Simulation summary

We ran r²SCAN+D4 on MgIn2SeS3 (P1) and found that its lowest optical phonon at the zone centre (negative if imaginary) is 78.21 cm⁻¹, its mean electronic relative permittivity is 5.151 and its long-wavelength refractive index (mean over directions) is 2.269.

We ran GGA-PBEsol on Na2MnI5Br (I4mm) (remark: without LO-TO splitting) and found that its top optical phonon is 253 cm-1.

When Ta3Ni (P4/mmm) is calculated with GGA-PBEsol, the lowest optical phonon at the zone centre (negative if imaginary) is 104.4 cm⁻¹.

We ran r²SCAN on ordered Sn0.4Ge0.6S0.4Te0.6 (Cm) and found that its lowest optical phonon at the zone centre (negative if imaginary) is 33.80 cm⁻¹.